Simulation summary

r2SCAN+SOC run on tetragonal SnAgMg (space group I4/mmm, #139), neutral Sn vacancy, vs. pure elements, 30 atoms/cell (remark: doubtful: it includes the strain energy of another functional's geometry) finished: defect formation energy = 0.54 eV
SOGGA run on Zn5S2SeTe2 (space group Cm), neutral S vacancy (site 1 of 2), 30-atom cell, from the pure elements (remark: doubtful: it includes the strain energy of another functional's geometry) finished: defect formation energy = 3.65 eV
r²SCAN run on monoclinic WAs2 (space group C2/m, #12), neutral As-on-W antisite defect, As-rich environment, 36 atoms per supercell finished: defect formation energy = 2.20 eV
HSE06 run on orthorhombic PNO (space group I212121, #24), neutral N vacancy, vs. pure elements, 48 atoms/cell finished: defect formation energy = 3.15 eV
r²SCAN run on orthorhombic ordered HfGe0.5Si0.5O4 (space group Cmmm, #65), neutral interstitial H, vs. pure elements, 24 atoms/cell finished: defect formation energy = 0.94 eV
r²SCAN run on hexagonal ordered Sr0.5Ca0.5Ni2Sn (space group P-6m2, #187), neutral Ca vacancy, vs. pure elements, 32 atoms/cell finished: defect formation energy = 3.20 eV
LDA run on triclinic Cd3Pb4S5Te2 (space group P1, #1), neutral S vacancy (site 4 of 5), vs. pure elements, 28 atoms/cell (remark: doubtful: it includes the strain energy of another functional's geometry) finished: defect formation energy = 2.27 eV
vdW-DF3-opt1 run on tetragonal AuPtSr2N (space group P4/mmm, #123), neutral Au vacancy, vs. pure elements, 30 atoms/cell (remark: doubtful: it includes the strain energy of another functional's geometry) finished: defect formation energy = 1.35 eV
r²SCAN run on cubic Cu3Ir4O12 (space group Im-3, #204), neutral Cu-on-Ir antisite defect, vs. pure elements, 38 atoms/cell finished: defect formation energy = 0.72 eV
TM run on Sr3Zn3Al (space group P-1), neutral Zn vacancy (next to 2 Zn), 28-atom cell, from the pure elements (remark: doubtful: it includes the strain energy of another functional's geometry) finished: defect formation energy = 0.59 eV
r2SCAN+SOC run on tetragonal Pd2PtSc (space group P4/mmm, #123), neutral Pd vacancy, vs. pure elements, 32 atoms/cell (remark: doubtful: it includes the strain energy of another functional's geometry) finished: defect formation energy = 1.77 eV
GAM run on tetragonal CuAgBaSb2 (space group P4/nmm, #129), neutral Sb vacancy (5-fold site), vs. pure elements, 30 atoms/cell (remark: doubtful: it includes the strain energy of another functional's geometry) finished: defect formation energy = 1.19 eV
PBEsol run on monoclinic ordered InTe0.25S0.75 (space group Pm, #6), neutral Te vacancy, vs. pure elements, 32 atoms/cell finished: defect formation energy = 1.38 eV
BEEF-vdW run on trigonal GaIn2Mg7 (space group P3m1, #156), neutral Mg vacancy (next to 4 In and 6 Mg), vs. pure elements, 70 atoms/cell (remark: doubtful: it includes the strain energy of another functional's geometry) finished: defect formation energy = 0.15 eV
PET-OMat-S (machine-learned potential) run on tetragonal Ru2ScGe2 (space group I4/mmm, #139), neutral Ge vacancy, vs. pure elements, 25 atoms/cell (remark: doubtful: the cell, or its vacuum, may be too small for this result) finished: defect formation energy = 2.20 eV
r²SCAN run on tetragonal Sc4CNO2 (space group I4/mmm, #139), neutral O vacancy, vs. pure elements, 40 atoms/cell finished: defect formation energy = 7.05 eV
BEEF-vdW run on tetragonal Ni4ZrP2 (space group P42/mnm, #136), neutral Zr vacancy, vs. pure elements, 28 atoms/cell (remark: doubtful: it includes the strain energy of another functional's geometry) finished: defect formation energy = 3.50 eV
SevenNet-0 (machine-learned potential) run on cubic SnInAu (space group F-43m, #216), neutral In-on-Au antisite defect, vs. pure elements, 24 atoms/cell finished: defect formation energy = 0.78 eV
HSE06 run on hexagonal Cs3As (space group P63cm, #185), neutral Cs vacancy (next to 3 As and 9 Cs), Cs-rich environment, 24 atoms per supercell (remark: doubtful: it includes the strain energy of another functional's geometry) finished: defect formation energy = 0.98 eV
PBEsol+D3(BJ) run on GeSiO4 (space group Pc), neutral O vacancy (site 4 of 4), 24-atom cell, from the pure elements (remark: doubtful: it includes the strain energy of another functional's geometry) finished: defect formation energy = 2.93 eV
SOGGA11 run on rhombohedral ordered Ba0.5Sr0.5SeO3 (space group R-3, #148), neutral Se self-interstitial, vs. pure elements, 30 atoms/cell (remark: doubtful: it includes the strain energy of another functional's geometry) finished: defect formation energy = 3.26 eV
PBEsol run on orthorhombic ordered In0.75Al0.25P0.5Sb0.5 (space group Fmm2, #42), neutral In-on-Al antisite defect, vs. pure elements, 32 atoms/cell finished: defect formation energy = 0.45 eV
r2SCAN+D3(BJ) run on V6Ge2P (space group P31m), neutral V-on-Ge antisite, 27-atom cell, from the pure elements finished: defect formation energy = 1.18 eV
HSE06 run on monoclinic Ga7Ag2Sr3 (space group C2/m, #12), neutral Ag-on-Ga antisite defect (site 1 of 3), vs. pure elements, 36 atoms/cell (remark: doubtful: it includes the strain energy of another functional's geometry) finished: defect formation energy = 0.41 eV
PBEsol run on rhombohedral BiScO3 (space group R-3, #148), neutral Bi vacancy, vs. pure elements, 30 atoms/cell finished: defect formation energy = 4.13 eV
HSE06 run on tetragonal PtFe8 (space group I4/mmm, #139), neutral Pt-on-Fe antisite defect (next to 13 Fe and 1 Pt), Fe-rich environment, 27 atoms per supercell (remark: doubtful: it includes the strain energy of another functional's geometry) finished: defect formation energy = 0.17 eV
SevenNet-0 (machine-learned potential) run on trigonal GaBa6Sb2 (space group P31m, #157), neutral interstitial O, vs. pure elements, 27 atoms/cell finished: defect formation energy = -4.24 eV
PBEsol run on orthorhombic Cd2OS (space group Cmc21, #36), neutral O vacancy, vs. pure elements, 32 atoms/cell finished: defect formation energy = 2.53 eV
PET-OMat-S (machine-learned potential) run on triclinic WNbS4 (space group P1, #1), neutral interstitial H, vs. pure elements, 36 atoms/cell (remark: doubtful: it includes the strain energy of another functional's geometry) finished: defect formation energy = 0.05 eV
r2SCAN+rVV10 run on monoclinic CoMgF5 (space group C2/c, #15), neutral F vacancy (site 3 of 3), vs. pure elements, 28 atoms/cell (remark: not the ground state) finished: defect formation energy = 2.99 eV
vdW-DF-cx run on Ca2Cu4GaSi3 (space group P-4m2), neutral Si vacancy (4-fold site), 30-atom cell, from the pure elements (remark: doubtful: it includes the strain energy of another functional's geometry) finished: defect formation energy = 1.73 eV
LDA run on MgPb3S3Se (space group R3m), neutral Pb vacancy (site 2 of 3), 32-atom cell, from the pure elements (remark: doubtful: it includes the strain energy of another functional's geometry) finished: defect formation energy = 2.33 eV